[DFT-HSE06] AgAlSe₂ [P-4m2, tetragonal], -1.5% biaxial strain parallel to (001): ε_⊥ (normal to the (001) plane) = 1.708 %
[DFT-PBEsol] MgRh₄In₃ [Cmmm, orthorhombic], lattice parameters set to MgRh₄Al₃ values: N(E) within ~0.2 eV of E_F = 0.160 states/eV per atom
[HSE06@PBE] Li₂MgCdF₆ [P4/mmm, tetragonal]: calculated energy band gap = 3.99 eV
[DFT-r2SCAN] HFeOSe [Pm]: N(E) within ~0.2 eV of E_F = 0.220 states/eV per atom, highest spin magnetic moment among all atomic sites = 3.835 Bohr magnetons